{"formula": "Y4Ni3RuSi4", "sg": "P-4m2, #115", "xc": "r2SCAN", "saturation magnetisation μ_0M_s [T]": 0.065, "spin polarisation at the Fermi level [%]": 23}
{"formula": "Mg3MnCo8", "sg": "R3m, #160", "xc": "r2SCAN", "saturation magnetisation μ_0M_s [T]": 1.29, "spin polarisation at the Fermi level [%]": -58}
{"formula": "ScNi4Pd", "sg": "F-43m", "xc": "r2SCAN", "saturation magnetisation μ_0M_s [T]": 0.28, "spin polarisation at the Fermi level [%]": -53}
{"formula": "CsCr5Te8", "sg": "C2/m, #12", "xc": "r2SCAN+rVV10", "saturation magnetisation μ_0M_s [T]": 0.45, "spin polarisation at the Fermi level [%]": 97}